DFT results

compound; symmetry; case; functional; remark; ionization energy [eV]; measured
FeTeS; Pmn21; (100) surface, 3.6 Å film; LAK; doubtful; 4.96; -
BiSbSe3; R3m; sheet, 3 layers; optB86b-vdW; doubtful; 5.51; -
Ga4AlAs5; Imm2; (100) surface, 8.1 Å film; DFT (r2SCAN); -; 5.30; -
MgZnO2; Pmc21; (010) surface, 22.4 Å film; DFT-PBEsol; -; 5.16; -
AlInO₃ (112̄0) surface; R3m, #160; 9.8-Å-thick slab; DFT (r2SCAN); -; 5.98; -
B1 lithium chloride (110) surface; -; 3.6-Å-thick slab; HSE06@PBE; -; 8.02; -
orthorhombic tridymite (silicon dioxide); C222₁, #20; (110) slab, 13.2-Å-thick slab; HSE06@PBE; -; 7.88; SiO2 (amorphous): ionisation energy 9.4 eV
Ga₂TeSe; P6₃mc, #186; isolated sheet, 1 ML; DFT (LDA); doubtful; 5.56; -